Calculated properties

Within MACE-MPA-0 (machine-learned potential), orthorhombic CrMoN$_{2}$ [Pmm2, orthorhombic] is found to have an enthalpy of formation of -0.39 eV/atom.